Computed values

formula & symmetry & case & functional & remark & result \\
\hline
Y5Bi4Te & I4/m & - & HSE06 & doubtful & electronic DOS in a window of about ±0.4 eV centered on the Fermi energy 0.250 states/eV per atom \\
akimotoite (MgSiO$_3$) & R$\bar{3}$ & point defect $\mathrm{Te_{Si}}$, 1 in 8 & r2SCAN-L & doubtful: it includes the strain energy of another functional's geometry & substitution energy 7.9 eV \\
ZrSiTe & P4/nmm & two-dimensional (2D) nanosheet, 2 layers & r2SCAN+D3(BJ) & - & avg. NN distance r$_{NN}$ 2.777 angstrom; z$_{max}$ − z$_{min}$ of the atomic positions 16.89 angstrom; average interlayer spacing 9.864 angstrom \\
keithconnite (Pd$_{20}$Te$_7$) & - & point defect $\mathrm{B_{Te}}$ (12-fold site), 1 in 7 & PBEsol & - & substitution energy 1.8 eV \\